formula, symmetry, case, functional, remark, isotropic ¹⁷O hyperfine constant A_iso [MHz], anisotropic ¹⁷O hyperfine coupling constant b (A∥ = a + 2b) [MHz]
o-hafnia, #29, "complex of La incorporated on the Hf sublattice and Ta incorporated on the Hf sublattice, charge -3, spin 1/2, about C1 symmetry, nucleus: O with 1 Ta at 2.00 Å, 1 Hf at 2.04 Å and 1 La at 2.45 Å, 2.0 Å from the atom with the most spin", r2SCAN on HSE06 geometries, the electron may be partly the host's own; in a test radical the isotropic part was over 25% off the all-electron value, -7.08, -6.40